formula & space group & case & method & calculated E_gap [eV] \\
\hline
rhombohedral B4 Ni1 & R-3m & -2% biaxial strain in the (0001) plane & HSE06 & 0.00 \\
rhombohedral Ge2 Ni1 Pt1 Si2 & R-3m & - & r2SCAN & 0.00 \\
rhombohedral As1 Ba2 P1 S6 & R3 & - & HSE06+D3(BJ) & 2.59 \\
hexagonal B2 Ba3 O12 Ti3 & P-62m & -0.8% biaxial strain in the (0001) plane & r2SCAN & 2.62 \\